Formula; Symmetry; System; Functional; Work function Φ [eV]
WMoSi4 (010) surface; P21/m; 4.5 Å film; DFT-PBE; 4.30
ZrTa2C3; Immm; (001) surface, 4.8 Å film; vdW-DF-cx; 4.19